{"compound": "6H-silicon carbide", "space_group": "P6_3mc", "system": "sheared by +1.8% between the [11-20] and [1-100] axes", "method": "DFT (LDA)", "calculated E_g [eV]": 1.8, "measured": "unstrained SiC (6H, P63mc): band gap = 2.9 eV (300 K, indirect)"}
{"compound": "Ca1 Mg1 P4 Si2", "space_group": "I-4", "method": "PET-MAD-S 1.6+D3(BJ) (machine-learned potential)", "C11 [GPa]": 151.8, "C12 [GPa]": 54.42, "C13 [GPa]": 51.44, "C33 [GPa]": 47.41, "C44 [GPa]": 37.32}
{"compound": "Co2 Ge1 Mo1 Si2 Ti3", "space_group": "Ima2", "method": "DFT-r2SCAN", "calculated E_g [eV]": 0.0}
{"compound": "Al1 N2 Ta2 W1", "space_group": "P2_1/m", "method": "DFT-PBEsol", "density of states N(E) averaged over approximately E_F ± 0.4 eV [states/eV per atom]": 0.384}
{"compound": "Cr1 Ga2 O8 Te1", "space_group": "Cmmm", "system": "-1.2% (001) biaxial strain", "method": "LAK", "highest spin moment of any atom [μ_B]": 2.161}
{"compound": "pentafluorophenylsilver (AgC6F5)", "space_group": "Cmcm", "system": "sheared by +1.12% between the [001] and [100] axes", "method": "GLLB-SC", "m_e* [m0]": 1.65}
{"compound": "Li6PO5Br", "space_group": "F-43m", "method": "DD-RSH-CAM", "calculated E_g [eV]": 9.0}
{"compound": "C8H8N2Se2", "space_group": "C2/c", "system": "under 3 GPa pressure", "method": "TASK", "calculated E_g [eV]": 1.2}
{"compound": "PuAl3", "space_group": "Pm-3m", "method": "PBEsol+SOC", "remark": "not the ground state", "net magnetic moment μ [Bohr magnetons per atom]": 1.2}
{"compound": "Gd3FeIn", "space_group": "Pm-3m", "method": "PBEsol+U", "remark": "doubtful", "calculated E_g [eV]": 0.0}
{"compound": "LiAgHgSiTe4", "space_group": "Pc", "method": "DFT-r2SCAN", "direction-averaged hole mass m_h (harmonic mean) [m0]": 0.358}
{"compound": "As2 Ga1 In5 Sb4", "space_group": "Pm", "method": "OFR2", "remark": "doubtful: it includes the strain energy of another functional's geometry", "formation energy per atom [eV/atom]": 0.0}
{"compound": "C4H11NO2", "space_group": "P2_1/c", "system": "under 4.5 GPa pressure", "method": "CHGNet 0.3.0+D3(BJ) (machine-learned potential)", "lowest zone-centre optic mode frequency (negative when imaginary) [cm⁻¹]": 44.29}
{"compound": "C20H16Br2", "space_group": "P-1", "system": "under 4.5 GPa pressure", "method": "r2SCANh", "calculated smallest direct gap [eV]": 4.007}
{"compound": "Al3 Ga2 In1 N6", "space_group": "P3m1", "method": "PET-OMat-S (machine-learned potential)", "C44 [GPa]": 89.15, "ν (Hill average)": 0.246, "Vickers hardness predicted by an empirical model [GPa]": 15.57, "polycrystalline P-wave velocity [km s⁻¹]": 7.907, "S-wave velocity of the polycrystalline material [km s⁻¹]": 4.589, "Debye temperature derived from elastic moduli [K]": 665.0}
{"compound": "Ag1 Rh7", "space_group": "Fm-3m", "method": "r2SCAN+D3(BJ)-ATM+SOC", "density of states N(E) averaged over approximately E_F ± 0.2 eV [states/eV per atom]": 1.451}